With PBEsol on HSE06 geometries, we obtain for Sc on Ga's site next to interstitial N in wurtzite GaN in P63mc (charge +2, spin 1/2, about Cs symmetry, nucleus: Ga with 4 N at 1.94 to 1.96 Å, 3.57 Å from the atom with the most spin) (remark: the isotropic part lacks core polarization) an isotropic hyperfine parameter a(⁶⁹Ga) of -6.36 MHz and a dipolar hyperfine coupling T(⁶⁹Ga) (A∥ = A_iso + 2T) of -0.39 MHz.
With r²SCAN on HSE06 geometries, we obtain for a Ti dopant on a Ga site in beta-Ga2O3 (charge 0, spin 1/2, on the Ga site with 6 O at a mean 2.00 Å, about Cs symmetry, nucleus: Ga with 4 O at 1.83 to 1.87 Å, 3.32 Å from the atom with the most spin) (remark: the isotropic part lacks core polarization; in a test radical the isotropic part was over 25% off the all-electron value) an isotropic hyperfine parameter a(⁶⁹Ga) of 14.2 MHz and a dipolar hyperfine coupling T(⁶⁹Ga) (A∥ = A_iso + 2T) of 0.62 MHz.